With DFT (r2SCAN), we obtain for a H(O) center (site 5 of 5) in y-yttrium pyrosilicate (1 in 28) a net μ_spin per cell of 1 μ_B and a largest local magnetic moment (spin contribution) of 0.094 μ_B.
Calculations on Ba3W2O9 (space group R-3c) with DFT (r2SCAN) yield a calculated bandgap of 3.86 eV.
With DFT (PBEsol), we obtain for an As(P) center in ScAgP2O7 (space group C2) (1 in 6) a calculated maximum gap around the Fermi energy of 2.467 eV and a calculated E_LUMO − E_HOMO of 2.467 eV.
Calculations on a neutral P vacancy (site 4 of 5) in Ga3Al5P5As3 (space group Cm) (32-atom cell) with HISS (remark: doubtful) yield a calculated maximum gap around the Fermi energy of 0.843 eV, a net μ_spin per cell of 0.500 μ_B and a largest local magnetic moment (spin contribution) of 0.070 μ_B.
Calculations on Bi4S3OTe2 (space group C222) with DFT (r2SCAN) yield a volume of 26.1 A^3/atom.
With SG4, we obtain for LuScMn4C4 (space group F222) a near-Fermi-level density of states (DOS, window half-width ≈ 0.4 eV) of 0.720 states/eV per atom.
Calculations on a neutral Ca interstitial in CaFe4Sb12 (space group Im-3) (34-atom cell, from the pure elements) with r²SCAN+rVV10 (remark: doubtful: it includes the strain energy of another functional's geometry) yield a formation enthalpy of -0.27 eV.
With hybrid DFT (HSE06), we obtain for Ag2CdGeTe3S (space group P1) an energy relative to the composition-weighted average of Ag2CdGeTe4 and Ag2CdGeS4 in their I-4 forms of 18.03 meV atom⁻¹.
Calculations on a Ga(In)^{0} center (site 4 of 4) in In4GaAl3N8 (space group Pm) (32-atom cell, from the pure elements) with DFT (PBEsol) yield a formation enthalpy of -1.37 eV.
Calculations on Ca3In2As4 (space group C2/m) with DFT (r2SCAN) yield an E_f of -0.98 eV atom⁻¹.
With r²SCAN+rVV10, we obtain for AsP2S6 (space group P-31m) an E_f of -0.09 eV atom⁻¹.
Calculations on a Vac(Al)^{0} center in ordered Ga0.75Al0.25N (space group I-42m) (32-atom cell) with HLE17 (remark: doubtful) yield a net μ_spin per cell of 0.032 μ_B and a largest local magnetic moment (spin contribution) of 0.008 μ_B.
Calculations on a freestanding sheet of NbTe3 (space group Cmcm) (2 layers) with rev-vdW-DF2 yield an electron work function of 5.07 eV.
With r²SCAN+rVV10, we obtain for a Mn(Cd) center (site 2 of 4) in Mg2Cd4S5Se (space group Cm) (1 in 12) a net μ_spin per cell of 5 μ_B and a largest local magnetic moment (spin contribution) of 4.391 μ_B.
With hybrid DFT (HSE06), we obtain for a slab model of the (100) surface of TiPt5 (about 10 Å thick, with Cu for the outermost Pt) a calculated bandgap of 0.00 eV.
Calculations on the (11-20) surface of Sr2AuN (space group R-3m) (7.6 Å film) with DFT (PBEsol) yield a calculated bandgap of 0.36 eV.